Simulation summary

SiF₄ adsorbed on hydroxylated bixbyite In₂O₃(111) with 3.4 × 10¹⁴ bridging OH per cm², non-dissociative adsorption, θ = 0.56 nm⁻² | rev-vdW-DF2//r²SCAN+rVV10 (remark: not checked against measurements) | adsorption energy (negative if bound): -1.26 eV
bare RuAl(110), ordered monolayer of the sulfonic acid C8H18O3S (R-SO3H → RSO3* + ½ H2, R = octyl), 3.19 molecules per nm², 2 per cell | optB88-vdW on rev-vdW-DF2 geometries (remark: this kind of calculation missed its lab check; r2SCAN+rVV10's magnetism here may be an artefact; such changes were mostly too negative; noisy by about 0.05 eV) | change in work function on coating: -2.13 eV
cubic CoSi [No. 198], interstitial P (Pᵢ) diffusion, stable configuration: substitutional P on the Si sublattice plus the ejected Si atom | r²SCAN + harmonic transition-state theory (remark: not checked against measurements; the barrier for three-dimensional diffusion is at rougher settings; one hop wasn't confirmed by a DFT saddle, so a barrier may be higher; most of the impurity would be trapped at vacancies, so a measured diffusivity would be lower; reaching this path from the most stable site may cost more) | log10 of the diffusivity in m²/s (100 °C): -18.3 | log10 of the diffusivity in m²/s (400 °C): -13.3 | log10 of the diffusivity in m²/s (800 °C): -11.0 | activation energy of diffusion (Arrhenius slope at 400 °C): 0.83 eV | log10 of the diffusion prefactor D0 in m²/s (400 °C): -7.0
low quartz (SiO₂), C(Si)-Naᵢ pair, charge 0, spin 1/2, about C1 symmetry, nucleus: C with 3 O at 1.32 to 1.38 Å, part of the defect and with the most spin | DD-PBE0 on HSE06 geometries | isotropic ¹³C hyperfine coupling a: 491 MHz | axial ¹³C hyperfine coupling b (A∥ = a + 2b): 74.1 MHz | net spin on the atom (in its Voronoi cell): 0.694 electrons